DFT results

crystal, space group, functional, result
LuFeB2, Pnma, r²SCAN, density 9.45 g/cm³; energy above competing phases 75 meV/atom; cohesive energy 5.85 eV/atom; states at Fermi level 0.28 per eV per atom
KInGe2O6, C2/c, r²SCAN, density 4.89 g/cm³; energy above competing phases -6 meV/atom; cohesive energy 4.72 eV/atom
Ga9As7S2Cl2, Pmn21, vdW-DF3-opt2, density 4.46 g/cm³; energy above competing phases 20 meV/atom
LiMgSb, P63mc, r²SCAN, density 3.47 g/cm³; energy above competing phases 77 meV/atom; cohesive energy 2.57 eV/atom